elpasolite InKCs₂F₆ [Fm-3m, #225]; DFT (r2SCAN); average partial charge on cesium by Bader partitioning 0.92 e; average partial charge on potassium by Bader partitioning 0.89 e; average partial charge on indium by Bader partitioning 2.17 e; average partial charge on fluorine by Bader partitioning -0.82 e
cubic SnPdRhSc [F-43m, #216]; DFT (r2SCAN); formation enthalpy -0.87 eV per atom
cubic InPdCu₂ [F-43m, #216]; DFT (r2SCAN); formation enthalpy -0.19 eV per atom
tetragonal CuCmOS [P4/nmm, #129]; DFT (r2SCAN); theoretical smallest direct band-gap energy E_g,dir 1.81 eV
rhombohedral UY₃Rb₄Se₈ [R-3m, #166]; r2SCAN+rVV10; average partial charge on rubidium by Bader partitioning 0.79 e; average partial charge on yttrium by Bader partitioning 1.97 e; average partial charge on uranium by Bader partitioning 1.86 e; average partial charge on selenium by Bader partitioning -1.36 e
tetragonal Zn₅Pd₄Ni [P4/mmm, #123]; DFT (r2SCAN); formation enthalpy -0.51 eV per atom
tetragonal Cu₂RuTi₃ [P4/mmm, #123]; DFT (r2SCAN); 450 nm reflectance 45 %; 550 nm reflectance 48 %; 633 nm reflectance 50 %; 650 nm reflectance 52 %
hexagonal Ga₉Rh₂La [P6/mmm, #191]; DFT (r2SCAN); bare conduction-electron plasma energy E_p 2.61 eV; smallest principal Drude plasma energy ħω_p 2.52 eV; lowest volume plasmon energy E_p 14.49 eV; plasmonic FOM (−Re ε/Im ε) at 633 nm 0.09; solar absorptivity of the opaque material 38 %; luminous transmittance of a 10 nm thick film 12 %
tetragonal IrRh₆Mn [P4/mmm, #123]; DFT (r2SCAN); density of states at the Fermi energy including spin-orbit interaction 0.98 per eV per atom; binding energy per atom relative to free atoms (SOC included) 5.27 eV per atom
orthorhombic CaSr₅As₄ [Immm, #71]; hybrid DFT (HSE06); theoretical band gap 0.14 eV
monoclinic NpBr₄ [C2/m, #12]; hybrid DFT (HSE06); theoretical smallest direct band-gap energy E_g,dir 2.15 eV
LaMgCu10 [Pmmm]; DFT (r2SCAN); bare conduction-electron plasma energy E_p 4.69 eV; smallest principal Drude plasma energy ħω_p 3.99 eV; lowest volume plasmon energy E_p 8.43 eV; plasmonic FOM (−Re ε/Im ε) at 633 nm 0.84; solar absorptivity of the opaque material 29 %; luminous transmittance of a 10 nm thick film 33 %